At the r2SCAN+rVV10 level, GaSe (gallium(II) selenide) (space group #12) shows a ΔE_f of -0.6 eV per atom. In the lab, GaSe (phase not stated) shows a formation enthalpy of -38.5 kcal/mol (298 K).
According to r²SCAN, AlIrLu (space group #62) has a ΔE_f of -1.1 eV per atom.